YAlCO (#186)
functional: r²SCAN
lattice constant a: 3.438 Å
lattice constant c: 10.45 Å
density: 4.468 g/cm³
mean distance to the nearest neighbour: 1.998 Å

W3MoO12 (I4mm), at 9 GPa
functional: HSE
calculated band gap: 1.52 eV

Ti3HfC4 (Cmmm), -2% biaxial strain in the (001) plane
functional: r²SCAN
volume: 10.5 Å³ per atom

Sc$_9$Al$_3$N$_2$ (#164)
functional: MACE-MPA-0 (machine-learned potential)
remark: without LO-TO splitting
highest zone-center phonon: 444 cm⁻¹